First-principles data

Task: estimate the HSE06 hybrid DFT result for zinc substituting for aluminum (6-fold site) in a sheet of aluminum sulfide (Al2S3) (on 1 of 8 sublattice sites) (remark: doubtful).
Answer: conduction band minimum below the vacuum level 6.72 eV

Q: What does PET-MAD-S 1.6 (machine-learned potential) give for hexagonal InPd2Ti in P63/mmc?
A: The polycrystalline shear modulus in the Voigt-Reuss-Hill approximation is 41.28 GPa, the aggregate Young's modulus Y (VRH) is 112.1 GPa, the single-crystal elastic constant C11 is 199.8 GPa, the single-crystal elastic constant C12 is 121.6 GPa, the single-crystal elastic constant C13 is 84.78 GPa and the single-crystal elastic constant C33 is 206.3 GPa.

Task: estimate the r²SCAN+rVV10 result for the trigonal CuMgNaF6(11-20) surface in P312 (t_film = 7.7 Å) (remark: doubtful: the run may have ended in a false, metastable or unconverged electronic or spin state).
Answer: net spin moment 0.07 μB/atom

Task: estimate the DFT (PBEsol) result for monoclinic BiAsTe3 in P21/m.
Answer: compression modulus 28 GPa